Calculated properties

The O_{i}–Zr_{Hf} center in monoclinic HfO2 (P21/c, no. 14) (charge +2) was studied in DFT-r2SCAN (remark: such values missed their lab check, which had only other elements; the frozen core may make Hf's shifts 10 to 20% too large), where its initial-state chemical shift of the hafnium 4f binding energy for one atom 2.6 Å from the centre of the defect, referenced to the perfect lattice equals 0.75 eV, its initial-state chemical shift of the hafnium 4f binding energy for one atom 3.0 Å from the centre of the defect, referenced to the perfect lattice equals 0.43 eV and its initial-state chemical shift of the hafnium 4f binding energy for one atom 4.6 Å from the centre of the defect, referenced to the perfect lattice equals 0.58 eV.